Calculated properties

formula, symmetry, functional, result
monoclinic Sr2Mg3Ir2, "C2/m, #12", r²SCAN, plasma frequency ωp 3.26 eV; square root of the mean-square Fermi velocity 4.81 ×10⁵ m/s; electrical resistivity times electron MFP 23.6 ×10⁻¹⁶ Ω m²; smallest intraband plasma frequency 2.82 eV; maximum plasma energy ħω_p 3.60 eV; resistivity scaling figure of merit ρλ for the best axis 20.5 ×10⁻¹⁶ Ω m²
monoclinic CsKCuAs, "P2_1/m, #11", r²SCAN+rVV10, main component Vzz of the EFG tensor at As 1.54 ×10²¹ V/m²; arsenic electric field gradient (EFG) asymmetry parameter 0.64; magnitude of the As quadrupole coupling constant 11.6 MHz; frequency of the uppermost As NQR line 6.19 MHz
rhombohedral Ni6Ga8Si, "R-3, #148", r²SCAN, main component Vzz of the EFG tensor at Ni 1.23 ×10²¹ V/m²; nickel electric field gradient (EFG) asymmetry parameter 0.67; magnitude of the Ni quadrupole coupling constant 4.81 MHz; frequency of the uppermost Ni NQR line 2.58 MHz; main component Vzz of the EFG tensor at Si 6.23 ×10²¹ V/m²; silicon electric field gradient (EFG) asymmetry parameter 0.00
tetragonal Pr2NiGa12, "P4/nbm, #125", r²SCAN, mean Bader basin volume V_Bader of Pr 21.4 Å^3; mean Bader basin volume V_Bader of Ni 14.5 Å^3; mean Bader basin volume V_Bader of Ga 18.5 Å^3
Pt5Ag4, I4/mmm, r²SCAN, Pt 5d partial density of states at the Fermi level per eV per Pt atom 0.56; Ag 4d partial density of states at the Fermi level per eV per Ag atom 0.071
monoclinic ZrNbTe3, "C2/m, #12", r²SCAN+rVV10, imaginary dielectric function ε2 (interband only) at 0.5 eV 6.5; imaginary dielectric function ε2 (interband only) at 0.75 eV 8.0; imaginary dielectric function ε2 (interband only) at 1 eV 12; imaginary dielectric function ε2 (interband only) at 1.25 eV 13; imaginary dielectric function ε2 (interband only) at 1.5 eV 13; imaginary dielectric function ε2 (interband only) at 2 eV 15
tetragonal Hf4GaSi, "P4/mcc, #124", r²SCAN, average interband ε₂ between 800 and 2500 nm 28
monoclinic Mg4Ag2Ga5, "P2/m, #10", r²SCAN, mean Bader basin volume V_Bader of Mg 6.5 Å^3; mean Bader basin volume V_Bader of Ag 25.5 Å^3; mean Bader basin volume V_Bader of Ga 24.7 Å^3
cubic HfTcCoSn, "F-43m, #216", r²SCAN, C_abs/V of a small sphere in water (400–700 nm) 11 μm²/μm³; C_abs/V of a small sphere in water (700–1350 nm) 2.7 μm²/μm³
Na2Cu(CO3)(SO4), P21/m, r²SCAN+U, average QTAIM charge of Na 0.91 e; average QTAIM charge of Cu 1.24 e; average QTAIM charge of C 2.37 e; average QTAIM charge of S 4.07 e; average QTAIM charge of O -1.36 e
orthorhombic Hf5ZrIn6, "Immm, #71", r²SCAN, shortest Hf–Hf bond length 3.10 Å; shortest In–In bond length 3.10 Å; distance between the nearest hafnium and zirconium atoms 3.12 Å
tetragonal NiPtCu, "P4/nmm, #129", r²SCAN, imaginary dielectric function ε2 (interband only) at 0.5 eV 109; imaginary dielectric function ε2 (interband only) at 0.75 eV 70; imaginary dielectric function ε2 (interband only) at 1 eV 48; imaginary dielectric function ε2 (interband only) at 1.25 eV 33; imaginary dielectric function ε2 (interband only) at 1.5 eV 27; imaginary dielectric function ε2 (interband only) at 2 eV 18
monoclinic K3TlIn2Br6, "C2/m, #12", r²SCAN+rVV10 shifted to the HSE06 gap, energy at which direct absorption first reaches 1 per micrometre 3.62 eV; computed E_onset − Eg 0.11 eV; energy at which direct absorption first reaches 10 per micrometre 4.12 eV; α at 589 nm (direct transitions only) 0.00 per μm; photovoltaic efficiency limit of a 0.5 μm film from direct optical transitions 0.8 %
monoclinic Na3CeSb2Te6, "C2/m, #12", r²SCAN+rVV10, distance between the nearest antimony and tellurium atoms 3.07 Å; distance between the nearest sodium and tellurium atoms 3.16 Å; distance between the nearest cerium and tellurium atoms 3.19 Å
monoclinic Co6Ni3Ir, "P2_1/m, #11", r²SCAN, magnitude of ms(Co) with SOC 1.98 μ_B; magnitude of ms(Ni) with SOC 0.78 μ_B; magnitude of ms(Ir) with SOC 0.75 μ_B; net spin magnetic moment including spin–orbit interaction 13.94 μB per formula unit
BaPtBiSb, Cmcm, r²SCAN+rVV10, CIELAB lightness L* 75; CIE 1976 a* coordinate 0.00; CIE 1976 b* coordinate 2; chroma (C*ab) 3